{"compound": "Mg4 Se3 Te1", "space_group": "Cm", "system": "biaxially strained by -1.5% in the (001) plane", "method": "GGA-PBEsol", "longest Mg bond length in the first coordination shell [Å]": 2.744, "lattice strain perpendicular to the (001) planes [%]": 1.669}
{"compound": "CdCl2-type nickel(II) chloride", "system": "(0001) biaxial strain, ε∥ = -4.5%, ε⊥ = 0", "method": "LDA", "wavenumber of the lowest-lying optical phonon at the Brillouin zone centre (negative if imaginary) [cm-1]": 194.9}
{"compound": "Co2 La3 Ni11 Si2", "space_group": "Cmmm", "method": "GGA-PBE", "maximum local spin moment [μB]": 0.320}
{"compound": "t-zirconium dioxide", "system": "-0.8% strain applied along the [100] axis", "method": "GGA-PBEsol", "unit-cell parameter c [Å]": 5.180, "crystallographic density Dx [g/cc]": 6.161, "average nearest-neighbor distance [Å]": 2.073, "shortest bond length from Zr to its first coordination sphere [Å]": 2.069, "longest Zr bond length in the first coordination shell [Å]": 2.081, "mean ε_trans [%]": 0.273, "observed": "unstrained ZrO2 (tetragonal, P42/nmc): a = 3.653, c = 5.293 Å (phase stable at 1170-2370 C), density = 6.1 g/cm³ (theoretical density)"}
{"compound": "Cd1 Pb1 Se2", "space_group": "P3m1", "method": "GGA-PBEsol", "CBM effective mass [m0]": 0.34}
{"compound": "copper(I) sulfide (Cu2S)", "space_group": "Pn-3m", "method": "r²SCAN", "CBM effective mass [m0]": 0.23}
{"compound": "C1 In1 Sc1 Zr1", "space_group": "P-6m2", "method": "r²SCAN", "volume per atom [A^3/atom]": 18.5}
{"compound": "Cd1 Hg1 Te2", "space_group": "P3m1", "system": "+2.4% strain applied along the [1-100] axis", "method": "GGA-PBE", "volume per atom [A^3/atom]": 36.9}
{"compound": "Ge1 Mg2 O6 Sn1", "space_group": "R3", "system": "+1.6% strain applied along the [1-100] axis", "method": "GGA-PBEsol", "remark": "doubtful", "harmonic average of the effective mass of holes over crystal directions [m0]": 1.899}
{"compound": "Mo1 S4 W1", "system": "2D form, uniaxially strained by -0.75% along a shortest lattice vector", "method": "GGA-PBEsol", "remark": "doubtful", "CBM effective mass [m0]": 0.45}
{"compound": "Gd1 La1 O6 V2", "space_group": "P4/mmm", "method": "GGA-PBE", "remark": "not the ground state", "cell parameter a [Å]": 3.875, "unit-cell parameter c [Å]": 7.731, "crystallographic density Dx [g/cc]": 7.069, "average nearest-neighbor distance [Å]": 2.090, "shortest bond length from O to its first coordination sphere [Å]": 1.910, "longest O bond length in the first coordination shell [Å]": 1.955}
{"compound": "S1 Te1 W1", "space_group": "R3m", "method": "GGA-PBEsol", "calculated bandgap energy [eV]": 0.44}
{"compound": "H1 I2 K3", "space_group": "P4/mmm", "method": "PBE+D3(BJ)", "wavenumber of the lowest-lying optical phonon at the Brillouin zone centre (negative if imaginary) [cm-1]": -83.61}
{"compound": "Pt1 Te1", "system": "2D form", "method": "rev-vdW-DF2", "remark": "without LO-TO splitting", "highest Γ-point phonon frequency [cm-1]": 164}
{"compound": "N3 W4", "space_group": "I4/mmm", "method": "GGA-PBE", "remark": "doubtful: it includes the strain energy of another functional's geometry", "formation energy from the elements [eV/atom]": 0.11}
{"compound": "Hg1 S4 Sn1 Zn1", "space_group": "I-4", "system": "-1.5% strain applied along the [110] axis", "method": "PET-OMat-S (machine-learned potential)", "volume per atom [A^3/atom]": 25.3}
{"compound": "Au3CuSn4", "space_group": "C2/m", "system": "-1% biaxial strain in the (001) plane", "method": "LDA", "DOS within ~0.2 eV of EF [states/eV per atom]": 0.317, "strain energy [meV/atom]": 1.785, "mean biaxial stress (tension positive) [GPa]": -1.436}
{"compound": "Mo1 Si6 W2", "space_group": "C222", "system": "biaxially strained by +0.5% in the (010) plane", "method": "PET-MAD-S 1.6 (machine-learned potential)", "volume per atom [A^3/atom]": 13.4}
{"compound": "zirconium titanate (ZrTiO4)", "space_group": "Pmma", "system": "biaxially strained by -1.5% in the (001) plane", "method": "GGA-PBE", "volume per atom [A^3/atom]": 13.0}
{"compound": "Mo1 Si5 Ti1 W2", "space_group": "Cm", "method": "GGA-PBEsol", "volume per atom [A^3/atom]": 13.9}
{"compound": "CuAu-type GaInAs2", "system": "biaxially strained by -1% in the (001) plane", "method": "GGA-PBEsol", "cell parameter a [Å]": 4.107, "unit-cell parameter c [Å]": 5.962, "crystallographic density Dx [g/cc]": 5.522, "average nearest-neighbor distance [Å]": 2.504, "shortest bond length from As to its first coordination sphere [Å]": 2.470, "longest As bond length in the first coordination shell [Å]": 2.608}
{"compound": "Bi1 Ca1 Mn2 Sb1", "space_group": "P3m1", "system": "+0.8% strain applied along the [11-20] axis", "method": "LDA", "volume per atom [A^3/atom]": 23.5}
{"compound": "Cd4 S3 Se3 Zn2", "space_group": "P3m1", "method": "PET-OMAD-S+D3(BJ) (machine-learned potential)", "volume per atom [A^3/atom]": 23.7}
{"compound": "Bi1 Hf2 Na1 O6", "space_group": "I-42m", "method": "MACE-MPA-0+D3(BJ) (machine-learned potential)", "wavenumber of the lowest-lying optical phonon at the Brillouin zone centre (negative if imaginary) [cm-1]": -150.6}